1. atomic Cl adsorbed on Ir(111), with a quarter layer of O in fcc hollows (2×2), 0.98/nm² coverage: vdW-DF2 minimum Cl-Ir distance between adsorbate Cl and surface Ir 2.37 Å